Calculated properties

Compound; Symmetry; Case; Theory; Remark; Result
monoclinic gallium(III) oxide; -; zinc–hafnium complex (ZnGa–HfGa), charge +1, spin 1/2, on the Ga site with 4 O at a mean 1.84 Å and the Ga site with 6 O at a mean 2.00 Å, about C1 symmetry, nucleus: Ga with 6 O at 1.92 to 2.06 Å, 2.02 Å from the atom with the most spin; PBEsol on HSE06 geometries; the sign means little, as η is near 1; quadrupole coupling eQVzz/h of ⁶⁹Ga 9.68 MHz
wurtzite gallium nitride; P63mc, hexagonal; phosphorus–phosphorus complex (PN–PN), charge +1, spin 1/2, about Cs symmetry, nucleus: Ga with 3 N at 1.92 to 1.93 Å and 1 P at 2.24 Å, 2.24 Å from the atom with the most spin, mean of 2 alike; r2SCAN on HSE06 geometries; this charge is never the stable one; "quadrupole coupling eQVzz/h of ⁶⁹Ga 13.3 MHz; net spin on the atom (in its Voronoi cell) -0.001 electrons"